DFT results

| Compound | Symmetry | System | Theory | Remark | Result |
|---|---|---|---|---|---|
| C12H8N2O5 | C2/c | - | r2SCAN+rVV10 | - | electron density of states mass 5.2 m_e; effective density of conduction states at 300 K 3e+20 per cm³; distance to the next conduction band 0.00 eV; hole mass 3.1 m_e; hole density of states mass 3.9 m_e; effective density of valence states at 300 K 1.9e+20 per cm³ |
| tetragonal Ti<sub>5</sub>Te<sub>4</sub> | I4/m | - | r²SCAN | - | plasma frequency 1.03 eV; rms Fermi velocity 1.40 ×10⁵ m/s; resistivity times mean free path 69.8 ×10⁻¹⁶ Ω m²; lowest plasma frequency 0.99 eV; highest plasma frequency 1.05 eV; resistivity times mean free path along best axis 66.4 ×10⁻¹⁶ Ω m² |
| orthorhombic ScUTe<sub>3</sub> | Cmcm | - | r2SCAN+rVV10 | - | magnetisation 0.23 T; spin polarisation at Fermi level 66 % |
| PdSeO3 | C2/m | - | r2SCAN+rVV10 | - | field gradient Vzz (Se) -35.7 ×10²¹ V/m²; field gradient's asymmetry (Se) 0.19 |
| monoclinic RbV<sub>2</sub>SbO<sub>8</sub> | C2/m | 121Sb Mössbauer spectrum | r²SCAN | - | isomer shift against InSb (Sb) 8.92 mm/s; quadrupole coupling (Sb) 0.87 mm/s; field gradient Vzz (Sb) -1.99 ×10²¹ V/m²; field gradient's asymmetry (Sb) 0.73 |
| tetragonal Ta<sub>4</sub>CoNi | P4/mcc | - | r²SCAN | - | mean Bader charge (Ta) 0.64 e; mean Bader charge (Co) -1.32 e; mean Bader charge (Ni) -1.26 e |
| rhombohedral In<sub>6</sub>AsO<sub>12</sub> | R-3 | - | r²SCAN | - | elastic constant (C15) 9.9 GPa |
| trigonal Sr<sub>3</sub>Hf<sub>2</sub>TiO<sub>9</sub> | P-3m1 | - | r²SCAN | - | gap slope with pressure 18.5 meV/GPa; calculated gap slope with log volume -3.30 eV; calculated least direct gap slope with log volume -3.67 eV; hydrostatic bulk modulus 178 GPa |
| orthorhombic LiMgIrO<sub>4</sub> | Imma | 193Ir Mössbauer spectrum | r²SCAN | - | isomer shift against Ir metal (Ir) 0.19 mm/s |
| rhombohedral Na<sub>2</sub>BaPbCl<sub>6</sub> | R3 | - | r2SCAN+rVV10 | - | energy above hull 64 meV/atom; cohesive energy 3.69 eV/atom; density 3.55 g/cm³; formation energy with spin-orbit coupling -2.111 eV/atom |
| monoclinic Zr<sub>8</sub>O<sub>2</sub>N<sub>3</sub> | C2/m | - | r²SCAN | - | permittivity at 633 nm (ε1) 1.5; permittivity at 633 nm (ε2) 17 |
| orthorhombic K<sub>2</sub>NaLiO<sub>2</sub> | Ibam | - | r²SCAN | - | volume 14.6 Å³ per atom |
| orthorhombic NbIrSi | Pnma | - | r²SCAN | - | reflectance (450 nm) 52 %; reflectance (550 nm) 54 %; reflectance (633 nm) 55 %; reflectance (650 nm) 56 % |
| Ni5As | Cmmm | - | r²SCAN | - | reflectance (450 nm) 61 %; reflectance (550 nm) 66 %; reflectance (633 nm) 66 %; reflectance (650 nm) 66 % |
| monoclinic Sc<sub>6</sub>SiTe<sub>5</sub> | C2/m | - | r²SCAN | - | mean Bader charge (Sc) 1.54 e; mean Bader charge (Si) -2.30 e; mean Bader charge (Te) -1.39 e |
| monoclinic C<sub>7</sub>H<sub>6</sub>FNO<sub>4</sub> | C2/c | - | r2SCAN+rVV10 | - | electron mass (at 12° from the normal to the bc plane) 2.5 m_e; electron mass (along b) 5.8 m_e; electron mass (at 12° from c) 6.4 m_e |
| hexagonal LaPdPtAl | P-6m2 | - | r²SCAN | - | states at the Fermi level per eV per atom of its element (La 5d) 0.59; states at the Fermi level per eV per atom of its element (La 4f) 0.088; states at the Fermi level per eV per atom of its element (Pd 4d) 0.13; states at the Fermi level per eV per atom of its element (Pt 5d) 0.15; states at the Fermi level per eV per atom of its element (Al 3p) 0.56 |
| tetragonal FeNi<sub>2</sub>Ir | P4/mmm | - | r²SCAN | - | mean Bader charge (Fe) 0.70 e; mean Bader charge (Ni) 0.05 e; mean Bader charge (Ir) -0.80 e |
| Na4BaCl6 | Cmcm | - | r2SCAN+rVV10 | - | distance to the next valence band 0.00 eV |
| tetragonal Ba<sub>5</sub>SrZn<sub>4</sub> | P4/mmm | - | r²SCAN | - | states at the Fermi level 0.79 per eV per atom |
| Rb2NaVF6 | R-3m | - | HSE06 | - | calculated least direct gap 3.70 eV |
| orthorhombic NiCuZn<sub>2</sub> | Cmmm | - | r²SCAN | - | nearest neighbours (Cu–Zn) 2.52 Å; nearest neighbours (Ni–Zn) 2.52 Å |
| orthorhombic TiCuZnSn | Pmmm | - | r²SCAN | metallic, and in good metals electrons carry most of the heat | bulk over shear modulus 1.78; longitudinal sound speed 5.15 km/s; transverse sound speed 2.92 km/s; mean sound speed 3.25 km/s; Debye temperature 385 K; minimum lattice thermal conductivity 0.97 W/(m K) |
| monoclinic Tl<sub>2</sub>Sc<sub>2</sub>SnSe<sub>6</sub> | C2/m | - | r2SCAN+rVV10 | - | nearest neighbours (Sn–Se) 2.70 Å; nearest neighbours (Sc–Se) 2.71 Å; nearest neighbours (Tl–Se) 3.24 Å |